HfSi2O6 (C222) by DFT (r2SCAN) (remark: doubtful: it includes the strain energy of another functional's geometry) → formation energy -3.21 eV/atom
intermetallic Li2RhAl (F-43m) by DFT (r2SCAN) → density of states within about 0.2 eV of the Fermi level 0.313 states/eV per atom, mean Fermi velocity 8.294 10⁵ m/s